{"formula": "zinc telluride (ZnTe)", "case": "Si at the Te position (Si_Te)", "xc": "r²SCAN+rVV10 with HSE06 band edges", "remark": "spin-orbit coupling matters here, and is left out", "(2-/-) charge transition level above the VBM [eV]": 1.14, "(2-/-) charge transition level below the CBM [eV]": 1.18}
{"formula": "zircon-type hafnium orthosilicate", "case": "H–H defect pair (Hᵢ–Hᵢ), lowest-energy configuration for each charge state", "xc": "DD-r²SCAN", "remark": "not checked against measurements", "(2-/0) charge transition level above the VBM [eV]": 6.40, "pressure coefficient of the (0/-2) charge transition level with respect to the valence band edge [meV/GPa]": 4, "∂(E_CBM − ε(0/-2))/∂P [meV/GPa]": 21}
{"formula": "adatom of S on free-standing monolayer MoS2 (2H) under 2% biaxial compression", "xc": "r²SCAN+rVV10", "remark": "such values missed their lab check", "(-/0) charge transition level above the VBM [eV]": 2.25, "(-/0) charge transition level below the CBM [eV]": -0.22, "ε(0/-1) vs. vacuum [eV]": -3.85}
{"formula": "ordered Ga₀.₁₂₅Al₀.₈₇₅N", "sg": "Cm", "case": "W in an interstitial position (Wᵢ), chemically ordered alloy", "xc": "DD-RSH-CAM", "remark": "a lower state may be missing; spin-orbit coupling matters here, and is left out; less sure for a partly filled d or f shell; this method missed its lab check", "(+/2+) charge transition level above the VBM [eV]": 3.65, "(+/2+) charge transition level below the CBM [eV]": 2.34, "(0/+) charge transition level above the VBM [eV]": 4.34, "(0/+) charge transition level below the CBM [eV]": 1.65}